As1 Ta1, film with its surfaces parallel to the (100) planes, approximately 9 Å thick, with P on the outermost As sites / SCAN / DOS within ~0.2 eV of E$_F$: 0.536 states/eV per atom
Ta2AsP, (010) film, about 8 Å thick ({100} on the underlying tetragonal axes), with Bi for the outermost As / r²SCAN+SOC / DOS within ~0.2 eV of E$_F$: 0.389 states/eV per atom
MoGeSi in I4mm, (110) surface, 11.5 Å film / r²SCAN / DOS within ~0.2 eV of E$_F$: 0.454 states/eV per atom
trigonal Hf1 N3 Ti1 Zr1 in P3m1, trigonal, (11$\bar{2}$0) slab, 6.3-Å-thick slab / r²SCAN / DOS within ~0.2 eV of E$_F$: 0.486 states/eV per atom